Calculations on the gas-phase dissociative ionization e⁻ + SiMe3(OCH2CF3) → SiMe2(OCH2CF3) + CH3⁺ + 2 e⁻ with ωB97M-V//ωB97X-D3(BJ) (remark: not checked against measurements) yield a thermodynamic threshold (T = 0 K) of 13.82 eV.
Calculations on the reaction In* + 3 HCl(g) + PMe3(g) → In vacancy holding 3 H + InCl3(PMe3)(g) at a top In atom (originally bonded to 5 O) on pristine bixbyite In₂O₃(111) surface (A = 1.78 nm² per surface cell) with ωB97M-V//r2SCAN+rVV10 (remark: not checked against measurements; the last uptake includes an O atom's return to its site) yield an overall ΔE per removed atom of -2.83 eV.
With binary-encounter-Bethe (BEB) theory on Hartree-Fock orbitals with an ωB97M-V threshold, we obtain for gaseous Al(OH) (name: hydroxoaluminium) (remark: not checked against measurements) a total EI cross section (70 eV) of 5.07 Å², a total EI cross section (100 eV) of 4.77 Å², a total EI cross section (200 eV) of 3.66 Å², a total EI cross section (500 eV) of 2.12 Å² and a total EI cross section (1000 eV) of 1.28 Å².
Calculations on an O atom (bonded to 1 In, 1 Ga and 1 Zn at 1.80 to 2.15 Å) in non-crystalline In–Ga–Zn oxide with [In]:[Ga]:[Zn] = 2:3:1 (non-defective cell, melt-quench realization 1) with r2SCAN with semicore states (remark: such values missed their lab check; a learned potential made the glass) yield a ¹⁷O C_Q of 3.81 MHz.
Calculations on tricarbonyl(trimethylenemethane)ruthenium adsorbed on a full inhibitor layer of methanesulfonic acid (bound by MeSO3H + OH* → CH3SO3* + H2O; 3.4 per nm²), less one molecule per cell, on amorphous SiO₂ surface with an OH density of 4.1 nm⁻² (slab cell with a surface area of 1.45 nm²) with ωB97M-V//r2SCAN+rVV10 (remark: not checked against measurements; one patch of a glass that a learned potential made; the slab has a lower form) yield an adsorption energy of the intact molecule, negative when bound of -0.86 eV.
Calculations on an O atom (neighbours Ga at 1.88 Å (which has 5 O), Zn at 1.96 Å (4 O), Zn at 2.02 Å (4 O), In at 2.23 Å (6 O)) in a-InGaZnO₄ obtained at a quenching rate of 3 K ps⁻¹ (quenched structure 1, no defects, broadening of 1 eV, energy axis shifted so the ZnO peak matches experiment) with LAK with a full core hole on r2SCAN geometries (remark: such values missed their lab check; a learned potential made the glass) yield an oxygen K-edge photoabsorption onset (defined by σ reaching 0.25 Mb) of 532.86 eV, an O K-edge XAS centroid (528–548 eV) of 538.50 eV, an energy position of peak 1 of 2 in the O K-edge X-ray absorption near-edge structure of 534.7 eV and an O K-edge photoabsorption peak location (no. 2 of 2) of 545.9 eV.
Calculations on osmium on the zirconium site (Os_Zr) in monoclinic ZrO₂ [No. 14] (total magnetic moment 2 μB for q = +2 and 3 μB for q = +1) with HISS (remark: a lower electronic state was found; the carrier changes its orbital on the way; the host also self-traps holes; from an extrapolated curve; such barriers missed their lab check, and real ones can be far lower) yield a classical thermal barrier for hole capture from the 1D configuration-coordinate model, starting charge state +1 of 0.00 eV.
With DD-r2SCAN, we obtain for S on O's site in alpha-Al2O3 [R-3c] (net spin 1 μB at charge +1 and 0 μB at charge 0) (remark: one charge is never the lowest (negative U)) a (+/0) donor level above the valence band of 2.74 eV and a (+/0) donor level below the conduction band of 7.41 eV.
With r²SCAN, we obtain for an O atom (bonded to 2 In and 2 Zn; 2.68 Å from the defect) at an O vacancy (charge +2; the missing O was bonded to 2 In and 1 Ga; nearest metals In at 2.3 Å, In at 2.3 Å, Ga at 2.4 Å, Zn at 2.6 Å and Zn at 3.4 Å) in non-crystalline In–Ga–Zn oxide with [In]:[Ga]:[Zn] = 4:2:3 (remark: not checked against measurements; a learned potential made the glass; without the cell's charged background, about 0.2 eV higher per unit of positive charge; with the core hole its sign may differ) an O 1s XPS binding energy shift (initial-state approximation) referenced to the mean of all O sites in the defect-free film of 0.44 eV and an initial-state oxygen 1s core-electron binding energy minus that of the same atom without the defect of 0.50 eV.
With LAK ΔSCF on r2SCAN geometries, we obtain for an In atom (neighbours O at 2.07, 2.08, 2.09, 2.20 and 2.23 Å; nearest metal Ga at 2.95 Å; 3.64 Å from the defect) at interstitial H (charge +1; as a hydroxyl; nearest metals In at 2.4 Å, In at 2.6 Å, Ga at 2.7 Å, In at 3.1 Å and In at 3.3 Å) in non-crystalline In–Ga–Zn oxide with [In]:[Ga]:[Zn] = 2:2:1 (remark: not checked against measurements; a learned potential made the glass; includes a lasting rearrangement of the glass; without the cell's charged background, about 0.2 eV higher per unit of positive charge) an In 3d chemical shift in binding energy, referenced to the average of all In sites in the defect-free film of 0.15 eV.
Calculations on the gas-phase electron-impact dissociative ionization SiF₃Cl + e⁻ → Cl⁺ + SiF₃ + 2e⁻ with PBE0-D3(BJ)//ωB97X-D3(BJ) (remark: not checked against measurements) yield a thermodynamic threshold (T = 0 K) of 17.88 eV.
Calculations on RhCl(ads) on Si-precovered Rh(111) with an Si areal density of 15.9 × 10^14 cm⁻² (lateral cell area: 1.01 nm²) with RPBE//rev-vdW-DF2 (remark: the same calculation in rev-vdW-DF2 missed its lab check on clean surfaces) yield a formation energy, ΔE_form, using solid Rh, HCl gas and H₂ gas as references of -1.32 eV and an adsorption energy penalty vs. the clean surface (positive = weaker binding) of -1.86 eV.